First-principles data

rev-vdW-DF2 predicts that Mo3S2Se4 [P3m1] has a m$_{e}$* of 0.62 mₑ.
MS1 gives B3 Ca5 F1 O9 [Cm, no. 8] (+6.75% shear strain between [100] and [010]) a m$_{e}$* of 0.57 mₑ.
HSE06 hybrid DFT gives K1 Rh1 Se2 [R$\bar{3}$m, no. 166] (+2% uniaxial strain along [0001], other dimensions held) a m$_{e}$* of 0.31 mₑ.
r2SCAN meta-GGA predicts that Be4 Mg1 S1 Se4 [R3m, no. 160] has a m$_{e}$* of 0.38 mₑ.
TM predicts that sodium selenide [Pn$\bar{3}$m, no. 224] has a m$_{e}$* of 0.31 mₑ.
GLLB-SC gives Ge3Si3N8 [C2] a m$_{e}$* of 0.36 mₑ.
HSE06 hybrid DFT gives Ga2 Ge1 O6 Si1 [P31m, no. 157] a m$_{e}$* of 0.33 mₑ.
HLE17 predicts that C6H8As2 [P21/c] (at 8 GPa) has a m$_{e}$* of 0.71 mₑ.
r2SCAN meta-GGA predicts that As4 Ba1 O16 Sr1 Zr2 [C2/m, no. 12] (+3.6% shear strain between [010] and [001]) (remark: doubtful: the differences between the cells may be largely numerical noise or rounding) has a m$_{e}$* of 0.98 mₑ.
DFT (PBEsol) gives Al2 F8 Hf1 [C2/m, no. 12] (remark: doubtful) a m$_{e}$* of 5.39 mₑ.
DFT (PBEsol) gives Ga1 In2 N4 Sc1 [Cmmm, no. 65] a m$_{e}$* of 0.14 mₑ.
HSE06+D3 gives C$_{4}$H$_{8}$N$_{2}$O$_{2}$Se [P$\bar{1}$, no. 2] (-1.5% uniaxial strain along [010]) (remark: doubtful: the differences between the cells may be largely numerical noise or rounding) a m$_{e}$* of 3.16 mₑ.
MS0 gives strontium metatantalate [P$\bar{3}$1m, no. 162] (-1.2% biaxial strain in the (10-10) plane) (remark: doubtful) a m$_{e}$* of 1.66 mₑ.
r2SCAN+rVV10 predicts that Hf1 Pt1 S4 [P1, no. 1] (at 1.5 GPa) has a m$_{e}$* of 0.71 mₑ.
r2SCAN meta-GGA predicts that Ag4 Ge1 Te8 Ti1 Zn2 [C2, no. 5] has a m$_{e}$* of 0.18 mₑ.
TASK gives tetrachlorosilane [I$\bar{4}$3m, no. 217] (at 1 GPa) (remark: doubtful) a m$_{e}$* of 5.87 mₑ.